Computed values

| Formula | Space group | Case | Functional | Remark | Surface energy [J m⁻²] |
|---|---|---|---|---|---|
| Pb$_2$MgSe$_3$ | #164 | (10-10) slab, 7.2 Å film | r2SCAN | - | 0.43 |
| Ru$_3$Cr | #194 | (0001) slab, 6.3 Å film | WC | doubtful: it includes the strain energy of another functional's geometry | 2.91 |
| Ga$_4$Ir$_5$Nb | #123 | (110) slab, 4.2 Å film | HSE06 | doubtful: it includes the strain energy of another functional's geometry | 2.24 |
| CoAuIn | P3m1 | (11-20) surface, 6.7 Å film | vdW-DF-cx | doubtful: it includes the strain energy of another functional's geometry | 1.25 |